Within RPBE//rev-vdW-DF2, the reaction Mo((CH3)3CN)2(N(CH3)2)* → Mo((CH3)3CN)(N(CH3)2)* + (CH3)3CN* on Si-terminated tetragonal MoSi2(112) (remark: a lower path, on which other bonds change too, may exist) is found to have an E_a from the adsorbed reactant of 0.92 eV.

Within rev-vdW-DF2, F transfer from adsorbed SiHF₂ to the Si/Ti-terminated C54-TiSi₂(131) surface (unit cell with a < b < c) to give SiHF* and F* (remark: this method missed its lab check) is found to have an E_a from the adsorbed reactant of 0.14 eV.

dissociation of adsorbed SiN(CH₃)₂ into adsorbed N(CH₃)₂ and an adsorbed Si atom on Si-terminated Mo₃Si(110) was studied in optB88-vdW//rev-vdW-DF2 (remark: the same calculation in rev-vdW-DF2 missed its lab check), where its E_a from the adsorbed reactant equals 0.20 eV.

the surface reaction Al(CH₃)_ad → Al_ad + CH₃_ad on Ni(111) was studied in r²SCAN+rVV10//rev-vdW-DF2 (remark: the same calculation in rev-vdW-DF2 missed its lab check), where its E_a from the adsorbed reactant equals 1.34 eV.

the process Mo(NH)Br(a) → Mo(HBr)N(a) on a β-Mo₂N(001) slab terminated by Mo/N was studied in rev-vdW-DF2 (remark: this method missed its lab check; a lower path, on which other bonds change too, may exist; only an estimate, as no saddle converged), where its E_a from the adsorbed reactant equals 2.70 eV.

Within optB88-vdW//rev-vdW-DF2, the surface reaction *BF → *B + *F on the Mo(110) surface already carrying 23.2 boron atoms per nm² (surface cell area 1.12 nm²) (remark: the same calculation in rev-vdW-DF2 missed its lab check on clean surfaces' barriers; the barrier may be too high, as the path starts above the reactants' lowest state) is found to have an E_a from the adsorbed reactant of 1.37 eV, an E_a of the reverse step, with the products adsorbed apart as the reference of 1.39 eV and a change in transition-state energy from the clean surface, with both energies relative to the gas of -0.31 eV.

Within rev-vdW-DF2, CH₃CHCH₂* → CH₂CHCH₂* + H* on Rh(111) precovered with 4.0 CH₃C/nm² (surface cell area 1.01 nm²) (remark: this method missed its lab check on clean surfaces' barriers) is found to have an E_a from the adsorbed reactant of 0.39 eV, an E_a of the reverse step, with the products adsorbed apart as the reference of 0.86 eV and a change in transition-state energy from the clean surface, with both energies relative to the gas of 0.25 eV.

C₂H₅(a) → C₂H₄(a) + H(a) on the Al-terminated (100) face of RuAl was studied in r²SCAN+rVV10//rev-vdW-DF2 (remark: the same calculation in rev-vdW-DF2 missed its lab check), where its E_a from the adsorbed reactant equals 1.33 eV.

the reaction BHCl2* → BHCl* + Cl* on Co(0001) was studied in optB88-vdW//rev-vdW-DF2 (remark: the same calculation in rev-vdW-DF2 missed its lab check), where its E_a from the adsorbed reactant equals 0.12 eV and its transition-state energy referenced to the vapour-phase reactant equals -1.43 eV.

the conversion of cyclo[CH(SiI₂)CHCHCHCH]* to cyclo[CH(SiI)CHCHCHCH]* + I* over IrSi(011) (Si-terminated, axes chosen so that b < a < c) was studied in RPBE//rev-vdW-DF2, where its E_a from the adsorbed reactant equals 0.06 eV.

Within r²SCAN+rVV10//rev-vdW-DF2, the SiH₂I₂* → SiH₂I* + I* step on ruthenium/silicon-terminated CsCl-type RuSi(110) (remark: the same calculation in rev-vdW-DF2 missed its lab check; it probably has a faster way to split; only an estimate, as no saddle converged) is found to have an E_a from the adsorbed reactant of 0.17 eV and a transition-state energy referenced to the vapour-phase reactant of -1.92 eV.

the reaction Ta(N(CH3)2)2* → Ta(N(CH3)2)* + N(CH3)2* on N-terminated ε-TaN(10-11) was studied in r²SCAN+rVV10//rev-vdW-DF2 (remark: the same calculation in rev-vdW-DF2 missed its lab check), where its E_a from the adsorbed reactant equals 0.98 eV.